(11-20) trigonal AuPt<sub>2</sub>Sr<sub>6</sub> surface in P-31m, film 7.4 angstroms in thickness
functional: HISS
work function: 2.6 eV

Ti2Mo2Rh in I4/mmm, (110) surface, 8.8 Å film
functional: BEEF-vdW
work function: 4.5 eV

(010) monoclinic CoAuS<sub>2</sub> surface in P2/c, film 6.6 angstroms in thickness
functional: r2SCAN+rVV10
remark: doubtful
work function: 5.0 eV

(110) orthorhombic NiRhMo<sub>2</sub> surface in Pmmm, film 4.4 angstroms in thickness
functional: vdW-DF-cx
work function: 4.7 eV

(100) tetragonal InPd<sub>2</sub>Pu<sub>2</sub> surface in P4/mbm, film 11.1 angstroms in thickness
functional: GGA-PBEsol
remark: not the ground state
work function: 3.1 eV

(001) K2NiF4-type CoK<sub>2</sub>F<sub>4</sub> surface in I4/mmm, film 6.5 angstroms in thickness
functional: r²SCAN
work function: 2.6 eV

Ba2NiCu in R3m, (11-20) surface, 4.3 Å film
functional: DFT-LDA
work function: 1.8 eV

(010) monoclinic Au<sub>4</sub>HfSc surface in C2/m, film 5.3 angstroms in thickness
functional: r2SCAN+SOC
work function: 4.1 eV

(100) tetragonal Zn<sub>2</sub>AuMg surface in I-4m2, film 10.1 angstroms in thickness
functional: HSE
remark: doubtful
work function: 4.1 eV

(10-10) hexagonal Al<sub>3</sub>PdMg<sub>3</sub>Ge<sub>2</sub> surface in P-62m, film 17.5 angstroms in thickness
functional: WC
work function: 3.9 eV

(010) orthorhombic Zn<sub>2</sub>CuRh<sub>3</sub> surface in Cmmm, film 6.3 angstroms in thickness
functional: HISS
work function: 4.9 eV

(100) tetragonal GaPtZr<sub>4</sub> surface in I422, film 13.3 angstroms in thickness
functional: r²SCAN
work function: 3.2 eV

Zn<sub>3</sub>AuCa, (100)-cut slab, ≈8 Å thick, Au → Pt substitution at the outermost Au sites
functional: r²SCAN
work function: 3.2 eV

(11-20) hexagonal GaMg surface in P-6m2, film 9.5 angstroms in thickness
functional: vdW-DF2
work function: 3.7 eV

(11-20) hexagonal GaTi<sub>4</sub>C<sub>2</sub>S surface in P-6m2, film 4.7 angstroms in thickness
functional: HSE
work function: 3.8 eV

(100) orthorhombic AlAu surface in Pnma, film 9.3 angstroms in thickness
functional: HSE
work function: 4.2 eV

InZnPtZr, (110)-cut slab, ≈9 Å thick, In → Sn substitution at the outermost In sites
functional: HSEsol
remark: doubtful: this k-mesh is coarse for a metal
work function: 4.3 eV

(100) tetragonal IrMnCaGe<sub>2</sub> surface in I-4m2, film 8.0 angstroms in thickness
functional: HISS
work function: 3.8 eV

(11-20) rhombohedral ZnPtSrBa surface in R3m, film 4.4 angstroms in thickness
functional: rMS-RPBEl
work function: 2.3 eV

(010) orthorhombic Au<sub>5</sub>Ta surface in Amm2, film 5.6 angstroms in thickness
functional: HSEsol
remark: doubtful: the cells may differ in a second way, such as a distortion that only some of them made, so their differences needn't come from the stated change
work function: 5.1 eV

(001) orthorhombic WYN<sub>2</sub> surface in Pnma, film 10.4 angstroms in thickness
functional: r²SCAN
work function: 4.3 eV

(100) monoclinic Nb<sub>4</sub>Ta<sub>2</sub>CN<sub>5</sub> surface in C2/m, film 11.3 angstroms in thickness
functional: r²SCAN
work function: 3.6 eV

(10-10) trigonal Al<sub>3</sub>CuAg surface in P-3m1, film 11.0 angstroms in thickness
functional: r²SCAN
work function: 4.6 eV

orthorhombic CoSeBr in Pmmn, two-dimensional structure, 1-layer
functional: r2SCAN+rVV10
work function: 6.1 eV

(001) rock-salt PuSb surface, film 6.1 angstroms in thickness
functional: mTASK
work function: 4.2 eV

(10-10) hexagonal V<sub>2</sub>HfB<sub>6</sub> surface in P6/mmm, film 9.1 angstroms in thickness
functional: GGA-PBEsol
work function: 5.4 eV

(010) monoclinic Al<sub>2</sub>Zn<sub>3</sub>Mg<sub>2</sub> surface in C2/m, film 10.2 angstroms in thickness
functional: optB88-vdW
work function: 4.4 eV

Cu<sub>5</sub>Mg, (110)-cut slab, slab thickness ca. 10 Å, Miller indices {311} in the underlying cubic lattice, Pd substitution at the outermost Cu positions
functional: HSE
work function: 4.5 eV

(11-20) rhombohedral AlZn<sub>3</sub>Sc<sub>4</sub> surface in R-3m, film 4.7 angstroms in thickness
functional: HSE
work function: 3.6 eV

(110) tetragonal Cu<sub>3</sub>AuPd<sub>2</sub> surface in P4/mmm, film 8.6 angstroms in thickness
functional: GGA-PBEsol
work function: 5.1 eV

(101) tetragonal Co<sub>2</sub>Sr<sub>3</sub>O<sub>4</sub>Cl<sub>2</sub> surface in I4/mmm, film 11.4 angstroms in thickness
functional: DFT-LDA
work function: 4.0 eV

Ni5Al in P-62m, (10-10) surface, 7.4 Å film
functional: HISS
remark: doubtful
work function: 4.4 eV